Relaxed structures from a DFT study of Bi on Ge's site next to S on Ge's site in Ge (Fd-3m); at the measured lattice

They can include metastable forms, forms that only their symmetry keeps from distorting, and reference structures, such as a clean host or a free molecule. Many lattices were held, and may come from another functional. Learned potentials proposed many of the starting structures, and made any amorphous part.

A supercell with the defect (1 Bi, 214 Ge and 1 S atoms, charge -1), relaxed in r2SCAN:
216
Lattice="-16.9712 0.0001 0 -0.0001 16.9732 0 0 0 -16.9735" pbc="T T T"
Bi -1.728 9.409 -16.659
Ge -16.254 0.714 -16.265
Ge -10.571 0.734 -16.265
Ge -4.961 0.721 -16.264
Ge -13.411 3.519 -16.266
Ge -2.112 3.532 -16.275
Ge -7.771 3.553 -16.269
Ge -16.211 6.317 -16.263
Ge -10.611 6.365 -16.27
Ge -4.946 6.357 -16.259
Ge -13.461 9.152 -16.313
Ge -7.778 9.194 -16.265
Ge -10.613 12.014 -16.268
Ge -13.349 14.931 -16.252
Ge -7.788 14.855 -16.265
Ge -2.134 14.903 -16.254
Ge -4.969 12.013 -16.217
Ge -16.203 12.288 -16.189
Ge -6.371 2.135 -14.851
Ge -0.703 2.123 -14.851
Ge -3.531 4.937 -14.856
Ge -9.191 4.962 -14.854
Ge -12.036 7.783 -14.864
Ge -6.355 7.788 -14.85
Ge -14.909 10.576 -14.921
Ge -9.195 10.608 -14.85
Ge -3.525 10.582 -14.862
Ge -12.012 13.44 -14.85
Ge -12.004 2.117 -14.849
Ge -14.824 4.913 -14.847
Ge -0.661 7.703 -14.841
Ge -6.383 13.447 -14.843
Ge -0.778 13.505 -14.779
Ge -14.837 16.279 -14.847
Ge -9.194 16.268 -14.85
Ge -3.551 16.294 -14.836
Ge -13.476 12.007 -13.487
Ge -13.428 0.714 -13.426
Ge -7.78 0.709 -13.436
Ge -2.124 0.721 -13.427
Ge -16.257 3.525 -13.428
Ge -10.602 3.542 -13.437
Ge -4.953 3.538 -13.434
Ge -13.435 6.358 -13.44
Ge -7.776 6.373 -13.439
Ge -2.129 6.356 -13.44
Ge -16.275 9.171 -13.44
Ge -10.619 9.188 -13.445
Ge -4.953 9.211 -13.434
Ge -7.789 12.022 -13.426
Ge -2.171 12.013 -13.419
Ge -10.604 14.847 -13.427
Ge -16.261 14.875 -13.414
Ge -4.958 14.855 -13.43
Ge -14.843 2.12 -12.01
Ge -9.191 2.125 -12.023
Ge -3.537 2.134 -12.016
Ge -12.015 4.956 -12.023
Ge -6.363 4.96 -12.025
Ge -0.702 4.957 -12.031
Ge -14.839 7.786 -12.025
Ge -9.193 7.786 -12.025
Ge -3.537 7.787 -12.032
Ge -12.04 10.612 -12.047
Ge -6.373 10.606 -12.014
Ge -0.715 10.608 -12.035
Ge -14.853 13.424 -12.033
Ge -9.197 13.436 -12.011
Ge -3.544 13.447 -12.005
Ge -12.02 16.262 -12.019
Ge -6.368 16.271 -12.019
Ge -0.708 16.281 -12.013
Ge -16.256 0.697 -10.604
Ge -10.607 0.707 -10.607
Ge -4.951 0.709 -10.607
Ge -13.431 3.542 -10.605
Ge -7.777 3.539 -10.61
Ge -2.119 3.552 -10.615
Ge -16.264 6.373 -10.613
Ge -10.604 6.369 -10.608
Ge -4.949 6.373 -10.611
Ge -13.434 9.198 -10.606
Ge -7.791 9.198 -10.597
Ge -2.123 9.194 -10.609
Ge -16.27 12.013 -10.611
Ge -10.624 12.016 -10.61
Ge -4.962 12.022 -10.599
Ge -13.434 14.835 -10.614
Ge -7.784 14.852 -10.603
Ge -2.122 14.855 -10.599
Ge -12.02 2.121 -9.195
Ge -6.364 2.125 -9.196
Ge -0.702 2.129 -9.226
Ge -14.845 4.962 -9.199
Ge -9.19 4.953 -9.197
Ge -3.533 4.962 -9.196
Ge -12.015 7.786 -9.196
Ge -6.362 7.786 -9.194
Ge -0.705 7.785 -9.192
Ge -14.853 10.607 -9.188
Ge -9.205 10.606 -9.182
Ge -3.537 10.608 -9.192
Ge -12.03 13.426 -9.187
Ge -6.377 13.436 -9.189
Ge -0.708 13.432 -9.193
Ge -14.847 16.246 -9.196
Ge -9.196 16.266 -9.191
Ge -3.538 16.268 -9.193
Ge -13.431 0.691 -7.786
Ge -7.78 0.707 -7.78
Ge -2.123 0.733 -7.815
Ge -16.259 3.519 -7.81
Ge -10.606 3.536 -7.781
Ge -4.951 3.542 -7.785
Ge -13.434 6.376 -7.78
Ge -7.779 6.369 -7.783
Ge -2.118 6.365 -7.776
Ge -16.265 9.191 -7.765
Ge -10.625 9.2 -7.762
Ge -4.943 9.188 -7.768
Ge -13.444 12.017 -7.762
Ge -7.777 12.016 -7.763
Ge -2.12 12.014 -7.774
Ge -16.263 14.836 -7.771
Ge -10.608 14.839 -7.779
Ge -4.96 14.847 -7.783
Ge -14.838 2.123 -6.387
Ge -9.192 2.121 -6.367
Ge -3.539 2.117 -6.382
Ge -0.699 4.918 -6.402
Ge -12.014 4.959 -6.372
Ge -6.364 4.956 -6.372
Ge -14.845 7.777 -6.352
Ge -9.191 7.786 -6.371
Ge -3.524 7.782 -6.35
Ge -9.2 13.425 -6.357
Ge -3.537 13.44 -6.375
Ge -12.021 16.25 -6.366
Ge -6.368 16.262 -6.367
Ge -0.695 16.317 -6.417
Ge -12.054 10.592 -6.332
Ge -6.341 10.612 -6.347
Ge -0.707 10.608 -6.348
Ge -14.865 13.416 -6.336
Ge -16.255 0.723 -4.968
Ge -10.6 0.691 -4.956
Ge -4.961 0.714 -4.958
Ge -13.422 3.526 -4.964
Ge -7.782 3.542 -4.955
Ge -2.122 3.519 -4.976
Ge -16.257 6.31 -4.993
Ge -10.607 6.376 -4.952
Ge -4.947 6.358 -4.952
Ge -7.781 9.198 -4.952
Ge -7.773 14.835 -4.952
Ge -2.135 14.93 -5.036
Ge -13.496 9.21 -4.89
Ge -2.075 9.152 -4.925
Ge -16.27 11.995 -4.901
Ge -10.625 12.017 -4.942
Ge -4.901 12.007 -4.911
Ge -13.444 14.845 -4.943
Ge -14.833 4.933 -3.553
Ge -3.54 4.913 -3.562
Ge -0.645 7.71 -3.553
Ge -0.708 13.566 -3.64
Ge -11.999 2.123 -3.548
Ge -6.377 2.12 -3.543
Ge -0.701 2.125 -3.55
Ge -9.187 4.962 -3.541
Ge -12.034 7.777 -3.541
Ge -6.362 7.786 -3.548
Ge -9.199 10.607 -3.533
Ge -3.467 10.576 -3.478
Ge -12.05 13.417 -3.521
Ge -6.354 13.425 -3.532
Ge -9.191 16.246 -3.539
Ge -14.84 16.297 -3.546
Ge -3.54 16.278 -3.549
Ge -14.983 10.506 -3.403
Ge -2.124 6.317 -2.176
Ge -2.199 12.286 -2.182
Ge -13.418 0.723 -2.131
Ge -7.783 0.697 -2.13
Ge -2.123 0.714 -2.132
Ge -16.257 3.533 -2.129
Ge -10.577 3.519 -2.127
Ge -4.959 3.525 -2.129
Ge -13.393 6.31 -2.129
Ge -7.774 6.373 -2.122
Ge -10.621 9.191 -2.121
Ge -4.948 9.171 -2.111
Ge -13.485 11.995 -2.116
Ge -7.776 12.013 -2.116
Ge -10.616 14.836 -2.124
Ge -16.25 14.885 -2.136
Ge -4.973 14.874 -2.124
Ge -16.471 9.114 -1.916
S -0.212 11.771 -1.202
Ge -14.833 7.71 -0.769
Ge -3.546 7.703 -0.755
Ge -14.836 2.125 -0.713
Ge -9.16 2.129 -0.712
Ge -3.536 2.123 -0.712
Ge -11.984 4.918 -0.716
Ge -6.355 4.958 -0.713
Ge -0.698 4.95 -0.716
Ge -9.194 7.785 -0.709
Ge -12.039 10.608 -0.707
Ge -6.352 10.608 -0.7
Ge -9.194 13.432 -0.707
Ge -14.745 13.567 -0.706
Ge -11.969 16.318 -0.719
Ge -6.374 16.281 -0.706
Ge -0.7 16.284 -0.715
Ge -3.608 13.505 -0.637
